Simulation summary

formula & space group & functional & largest d for like polarisations at 532 nm [pm/V] & powder's d at 532 nm [pm/V] & phase-matched d²/n³ at 532 nm [pm²/V²] & phase-matched effective d at 532 nm in the best direction [pm/V] \\
\hline
Li(NH3)I & Cmc21, No. 36 & at 532 nm, r²SCAN carried to HSE06's gap by Miller's rule & 2.03 & 1.15 & 0.00 & 0.00 \\
Zn(IO3)(OH) & Cc & at 532 nm, r²SCAN carried to HSE06's gap by Miller's rule & 4.89 & 3.32 & 0.00 & 0.00 \\
Li2HgZrF8 & I-4, No. 82 & at 532 nm, r²SCAN carried to HSE06's gap by Miller's rule & 0.88 & 0.65 & 0.00 & 0.00 \\